Calculated properties

crystal & symmetry & system & functional & remark & result & observed \\
\hline
Al$_{4}$GeNi & P4/mmm & - & PET-OMat-S (machine-learned potential) & - & bulk modulus K 84 GPa & - \\
InWN3 & P21/m & - & PET-MAD-S 1.6 (machine-learned potential) & without LO-TO splitting & highest optical phonon frequency at Γ 939 cm^-1 & - \\
zinc-blende carborundum & - & - & TASK & - & theoretical bandgap 1.98 eV & band gap 2.39 eV (3C, 298 K) \\
AgIr$_{2}$Sc$_{3}$ & P4/mmm & - & hybrid DFT (HSE06) & - & bulk modulus K 128 GPa & - \\
Cs2BiOF5 & I4mm & - & HSE06+BSE & - & E$_{b}$^exc of the direct-exciton ground state 3.343 eV & - \\
Cu$_{3}$V & Pm$\bar{3}$m & - & MS1 & - & formation energy 0.12 eV per atom & - \\
Au$_{4}$SbSn & P4/mmm & - & DFT (PBEsol) & - & theoretical bandgap 0.00 eV & - \\
CdAg2TiS4 & I-4 & - & PET-OMat-S (machine-learned potential) & - & minimum optical phonon frequency ω$_{min}$ at the Γ point (imaginary modes negative) 33.83 cm^-1 & - \\
B$_{2}$NP & P3m1 & - & GFN1-xTB (tight binding) & - & electron band mass 0.74 m_e & - \\
ordered Hg$_{0.75}$Mg$_{0.25}$S & P$\bar{4}$3m & - & DFT (r2SCAN) & - & formation energy -0.58 eV per atom & - \\
Au$_{2}$Hg$_{2}$MgY & P$\bar{3}$m1 & - & hybrid DFT (HSE06) & - & bulk modulus K 79 GPa & - \\
aluminum orthoniobate & F$\bar{4}$3m & - & SOGGA11 & - & atomic volume 23.8 Å^3/atom & - \\
CoRu$_{5}$Ta$_{2}$ & I4/mmm & at 3 GPa & PBEsol+DMFT & - & maximum dynamically screened moment of a d shell in the paramagnetic state 0.320 Bohr magnetons; maximum equal-time d-shell moment 1.539 Bohr magnetons; quasiparticle mass enhancement 1.272 & - \\
Cu$_{2}$Ge$_{4}$TaTi & P4mm & - & PET-OMat-S (machine-learned potential) & - & C$_{44}$ 78.97 GPa; Poisson's ratio (Voigt–Reuss–Hill average) 0.312; longitudinal acoustic velocity (polycrystalline average) 4.775 km/s; polycrystalline transverse sound velocity 2.497 km/s; θ$_{D}$ from the mean sound velocity 335.3 K & - \\
Co$_{2}$Cu$_{5}$Ni & I4/mmm & - & DFT (LDA) & - & net magnetic moment μ 0.42 μB per atom & - \\
B$_{2}$Ru$_{2}$Tb & I4/mmm & uniaxial [110] strain of -1.5% & PET-OMat-S (machine-learned potential) & - & minimum optical phonon frequency ω$_{min}$ at the Γ point (imaginary modes negative) 95.34 cm^-1 & - \\